Simulation summary

Y3ScC2S2 [P3m1, trigonal]
functional: HSE06
calculated band gap: 0.62 eV

rubidium barium strontium chloride (Rb2BaSrCl6) [P2_1/c, monoclinic]
functional: HSE06
calculated band gap: 6.69 eV